| Compound | Case | Method | Remark | Result |
|---|---|---|---|---|
| solid Na(C10H20O5)(hfac) (C10H20O5 has SMILES C1COCCOCCOCCOCCO1) | molecular crystal, P-1, Z = 2 (primitive cell), ordered model of the disordered structure | PBE0-D4//rev-vdW-DF2 | the same calculation in rev-vdW-DF2 missed its lab check on differences between like compounds | static sublimation energy (no vibrations) 123.7 kJ/mol; sublimation enthalpy at 298 K 117.3 kJ/mol; D4 dispersion part of the static sublimation energy 122.3 kJ/mol |
| HF-dosed fluorinated α-Al2O3(0001), 15.3 bridging F/nm² before dosing and 4.4 HF/nm² adsorbed | surface unit cell of 1.37 nm² | r2SCAN+rVV10 | a rebuilt layer, which a real surface needn't reach | mean Bader charge (added F bonded to 2 Al) -0.89 e; mean F-Al bond length (added F bonded to 2 Al) 1.822 Å |
| reaction Al(CH3)2Cl* → Al(CH3)2* + Cl* on Al-terminated θ-CuAl2(001) precovered with 3.8 (Cp) per nm² | 1.83 nm² surface supercell | optB88-vdW//rev-vdW-DF2 | the same calculation in rev-vdW-DF2 missed its lab check on clean surfaces' barriers; the surface itself rearranges; an adsorbed state may be short-lived; the barrier may be far too high, as the path may not begin at the reactant's lowest pose; the layer rearranges into a higher form than its reference, and a lower one may exist; the search may have missed a lower arrangement of the layer; only an estimate, as no saddle converged | activation barrier from the adsorbed reactant 1.22 eV |
| RuO(cymene) adsorbed on Ru(10-11) | cymene: p-cymene | rev-vdW-DF2 | this method missed its lab check; an adsorbate's ring lies on the surface, and has nearly left its metal | formation energy (against Ru(s), CH4(g), H2O(g) and H2(g)) 6.39 eV |